| Formula | Space group | System | Theory | Remark | Relaxation volume at charge -2, Fermi level at the top of the valence band [Å3] | Relaxation volume ΔV<sub>rel</sub> of the -2 charge state, Fermi energy at the conduction band edge [Å3] | dΔE_f/dε for (001) in-plane biaxial strain (positive in tension), q = -2, ε<sub>F</sub> = 0 at the VBM [meV/%] | Strain derivative of the defect formation energy for uniaxial stress along [100] (tensile strain positive), charge state -2, E<sub>F</sub> at the VBM, minimum over defect orientations [meV/%] | max. dE_f/dε over orientations (uniaxial stress ∥ [100], tensile ε > 0, q = -2, E<sub>F</sub> = E<sub>VBM</sub>) [meV/%] |
|---|---|---|---|---|---|---|---|---|---|
| quartz (SiO<sub>2</sub>) | P3<sub>2</sub>21 | Cd substituting for Si, lowest-energy configuration for each charge state | r2SCAN | not checked against measurements | 22.1 | -7.7 | -111 | -72 | 6 |